Calculated properties

When the nitrogen-sulfur pair ($\mathrm{N_{i}}$–$\mathrm{S_{Si}}$) in diamond cubic silicon (spin magnetic moments of 0 and 1 μB in charge states +1 and 0, respectively) is calculated with HSE06 + one-dimensional multiphonon theory (remark: depends on the cell's size; from an extrapolated curve; near or past the s-wave limit, so it only shows fast capture; such values missed their lab check badly, and real capture can be far faster), the σ$_n$(T = 300 K) for direct multiphonon capture of an electron at a defect of charge +1 is 2e-13 cm², the σ$_n$(T = 150 K) for direct multiphonon capture of an electron at a defect of charge +1 is 4.3e-13 cm², the σ$_n$(T = 450 K) for direct multiphonon capture of an electron at a defect of charge +1 is 1.3e-13 cm², the nonradiative electron capture coefficient at 300 K, direct multiphonon emission, for a center initially in charge state +1 is 4.2e-06 cm³/s and the activation energy of the electron capture cross-section near 300 K, charge state +1 is -0.03 eV.
We ran LAK + Boltzmann transport with a constant mean free path on rhombohedral Au7 Rb4 Sn2 (R$\bar{3}$m) (relaxed using the r2SCAN functional) (remark: not checked against measurements) and found that its three-axis average of the transverse orbital MR at a field-mean free path product of 100 T nm is 2.2 %, its three-axis average of the transverse orbital MR at a field-mean free path product of 1000 T nm is 45 %, its ordinary (orbital) longitudinal magnetoresistance averaged over three axes at a field–mean-free-path product of 100 T nm is 1.3 % and its ordinary (orbital) longitudinal magnetoresistance averaged over three axes at a field–mean-free-path product of 1000 T nm is 31 %.
When an isolated Ru adatom on Cu(100) under 3% biaxial compressive strain is calculated with RPBE (remark: not checked against measurements), the hopping diffusion barrier E$_{hop}$ along the lowest-barrier direction is 0.703 eV and the E$_a$ (exchange mechanism, adatom with surface atom) is 0.695 eV.
We ran r2SCAN-D4//PBE0-D3(BJ) on the gas-phase reaction ScCl → Sc + Cl (remark: not checked against measurements; a ground state's spin is unsure) and found that its BDE at 298 K is 481.0 kJ/mol.
When an In atom (neighbours O at 2.08, 2.12, 2.12, 2.13 and 2.25 Å; nearest metal In at 3.20 Å; 4.37 Å from the defect) at an O vacancy (charge +1; the missing O was bonded to 3 In; nearest metals In at 2.2 Å, In at 2.2 Å, In at 2.4 Å, Zn at 3.2 Å and Zn at 3.4 Å) in amorphous indium-zinc oxide (1:1 In:Zn) is calculated with LAK on r2SCAN geometries (remark: a learned potential made the glass; it may ionize in a larger cell; this form is never the stable one in HSE06), the s-channel spin population in the atom's projector augmented-wave sphere is 0.003 electrons, the p component of the local spin magnetization in the PAW sphere is 0.001 electrons and the d-orbital spin population in the atom's PAW sphere is 0.001 electrons.
We ran r2SCAN-D4//ωB97X-D3(BJ) on the gas-phase dissociative electron attachment e⁻ + Ru(NMe2)3 → Ru(NMe2)2⁻ + NMe2 (remark: not checked against measurements; a ground state's spin is unsure) and found that its thermodynamic threshold (T = 0 K) is 2.16 eV.
We ran PBEsol on Cl substituting for Ru at the coincidence interface of RuAl(110) with Ta-terminated WC-type TaN(0001) (one solute atom per 1.51 nm², matched at 6:10 surface cells, rotated by 24.7°, TaN strained by 1.6% and -0.5%) (remark: the same calculation in r2SCAN missed its lab check; an idealized interface, with no sites tried inside the TaN; the conductor would break within itself first) and found that its Δ(2γ_int) per solute atom in the Rice-Wang model, solute on the RuAl fracture surface (negative = embrittling) is -3.62 eV.
When bilayer WS$_2$ (0° twist, sliding from AbA BcB to AbA CaC) (P$_⊥$ = 8 GPa, sites bottom → top, anions uppercase) is calculated with r2SCAN+rVV10 (remark: not checked against measurements), the single-layer 2D elastic constant C$_{11}$ is 159.1 N/m and the single-layer 2D elastic constant C$_{12}$ is 35.3 N/m.
When interstitial N in alpha-quartz SiO2 (P3221) (in its lowest form at each charge) is calculated with DD-r2SCAN (remark: not checked against measurements), the lowest eigenvalue of the elastic dipole tensor in charge state +1, with the Fermi level at the VBM (positive for lattice expansion) is -0.3 eV, the intermediate principal value of the force dipole tensor (elastic dipole, positive for dilation of the crystal) in the +1 charge state, E$_F$ at the valence band top is 2.3 eV and the maximum eigenvalue of the elastic dipole tensor P$_{ij}$ for q = +1 and E$_F$ = E$_{VBM}$ (positive = expansive) is 3.8 eV.
We ran r2SCAN+rVV10 on an inhibitor layer of 1-hexyne (bound by BuCCH + H* → C6H11*) on a-Al$_2$O$_3$ (7.2 OH/nm²) (1.11 nm² slab cell, inhibitor loading 0.9 molecules/nm²) (remark: one patch of a glass that a learned potential made; sensitive to the site; the slab has a lower form; this layer may not form) and found that its surface coverage θ from the molecules' van der Waals radii is 0.34, its diameter of the largest pinhole in the layer is 6.0 Å and its mean height of the topmost atoms of the molecules above the surface is 2.5 Å.
When a periodically ordered alloy containing 1 Ga_Al per 8 Al lattice sites in aluminum nitride (P6$_3$mc) (hexagonal wurtzite, P3m1-symmetric Al$_7$GaN$_8$ cell with no net charge, stretched along [0001], free of lateral and shear stress) is calculated with r2SCAN (remark: not checked against measurements; earlier instabilities weren't tested), the tensile σ$_{ideal}$ (first true-stress peak) is 41.4 GPa, the engineering tensile strain at peak stress is 15 % and the relative change in theoretical tensile strength σ$_{th}$ vs. the pure host is -3.0 %.
We ran LAK on r2SCAN geometries on InGaZnO$_4$ (space group R3m) doped with 3.1×10²¹ cm⁻³ Ge on 25% of the In sites (Ga/Zn layer-ordered crystal, periodic neutral dopants, pristine r2SCAN cell, no SOC) (remark: not checked against measurements) and found that its number of free electrons per dopant atom is 1.
We ran RPBE on the vacancy-mediated jump of one Nb solute atom into an adjacent vacant Au site in cubic gold (Fm$\bar{3}$m) (d = 2.92 Å, Δ(x, y, z) = (0, 0.5, 0.5) in fractional coordinates) (remark: not checked against measurements; sensitive to the k-points; not relaxed in its magnetic state; may depend on the cell's size) and found that its migration barrier is 1.08 eV.
We ran r2SCAN on a 180° ferroelectric domain wall lying in the (10$\bar{1}$0) plane of wurtzite ZnS (zigzag IDB*, +4% biaxial strain in the c-plane) (remark: not checked against measurements) and found that its domain wall energy is 108.6 mJ/m², its E$_a$ for one-step motion of the whole domain wall, per unit area is 190.8 mJ/m² and its polarization jump across the domain wall is 116.1 μC/cm².
We ran RPBE//rev-vdW-DF2 on TaCl$_5$_ads → TaCl$_4$_ads + Cl_ads on aluminum-terminated Al$_3$Ta(110) (remark: the program warned about an electronic state) and found that its energy barrier for the surface reaction from the adsorbed initial state is 0.31 eV and its transition-state energy relative to the gas-phase reactant is -0.62 eV.
We ran B3LYP-D4/C-PCM on the first transition state in the aqueous cleavage of the In-O bond of In(OH)2(H2O)-OZn(OH)(H2O)2 (a cluster model of an oxide of In, Ga, Zn or Sn, such as IGZO or ITO) by H3PO4 (3 further explicit waters, etchant at 1 mol/L, a path on which the metal first binds the new group; at this point: In-O forms) and found that its In-O bond distance (bond to the leaving group) is 2.106 Å, its imaginary frequency (absolute value) is 82 cm⁻¹, its r(In–O, forming) is 2.862 Å and its angle of the bond being formed to the leaving-group bond is 62 °.
When Pt(PF$_3$)$_3$* → Pt(PF$_3$)$_2$* + PF$_3$* over the Si-terminated (011) facet of PtSi (b < a < c) is calculated with rev-vdW-DF2, the TS Pt···P distance (bond cleavage) is 2.78 Å, the ν‡ (magnitude of the imaginary frequency, fixed slab) is 73 cm⁻¹, the Q$_{ads}$^TS (Bader, net) is -0.21 e and the ΔZPE‡ (forward) is -0.03 eV.
We ran HSE06 on r2SCAN geometries on an O atom (bonded to 3 In and 1 Zn at 2.04 to 2.16 Å) in a-InGaZnO (In:Ga:Zn = 2:1:1) (melt-quench model no. 2, without defects) (remark: such values missed their lab check; a learned potential made the glass) and found that its oxygen-17 quadrupolar coupling C_Q is -3.56 MHz.
We ran ωB97X-D3(BJ) on gaseous NI2⁺ (triplet, cation of: nitrogen diiodide) (remark: a ground state's spin is unsure) and found that its central atom–ligand distance d(N–I) is 1.904 Å and its ∠I–N–I is 145 °.
When tetrakis(dimethylamido)hafnium adsorbed on a full inhibitor layer of trimethoxy(propyl)silane (bound by Si(nPr)(OMe)3 + H* → SiC5H13O2* + CH4O; 1.6 per nm²) on a-Ta$_2$O$_5$ (4.7 OH/nm²) (A = 1.27 nm² per cell) is calculated with ωB97M-V//r2SCAN+rVV10 (remark: not checked against measurements; one patch of a glass that a learned potential made; the slab has a lower form), the molecular ΔE$_{ads}$ (negative for binding) is -0.98 eV.
We ran harmonic transition-state theory on optB88-vdW//rev-vdW-DF2 on the dissociation of SiH$_3$N(C(CH$_3$)(NCH$_3$))(CH$_3$)* into SiH$_2$N(C(CH$_3$)(NCH$_3$))(CH$_3$)* and H* on Si-terminated CoSi$_2$(111) (remark: the same calculation in rev-vdW-DF2 missed its lab check on barriers; the saddle is mainly another motion than the bond's breaking) and found that its decadic logarithm of the forward rate coefficient in s⁻¹ at 200 °C is 7.2, its decadic logarithm of the forward rate coefficient in s⁻¹ at 300 °C is 8.1, its decadic logarithm of the forward rate coefficient in s⁻¹ at 400 °C is 8.7, its log10 of the reverse rate coefficient in s⁻¹ per surface site at 300 °C, for unit coverages of the reacting species is -3.7 and its log₁₀ of the surface reaction probability per collision from the gas phase at 300 °C is -1.5.
We ran r2SCAN on slip by 1/3[11$\bar{2}$0] on the (0001) plane in hexagonal molybdenum phosphide (P$\bar{6}$m2) and found that its magnitude of the slip vector is 3.236 Å.
When P on Se's site in free-standing monolayer 2H-MoSe2 is calculated with HSE06 (remark: a lower bound, as the guest's own compounds aren't counted; not checked against measurements), the ΔH$_f$ of the neutral defect, Mo-rich, P referenced to black P is 0.40 eV and the ΔH$_f$ of the neutral defect, Se-rich, P referenced to black P is 1.56 eV.
We ran optB88-vdW//rev-vdW-DF2 on the reaction BH2OC(CH3)(CHC(CH3)(O))* → acac* + BH2* on Co(0001) (acac: acetylacetonate) (remark: not checked against measurements) and found that its ΔE$_r$ (each adsorbed species calculated separately) is 0.33 eV.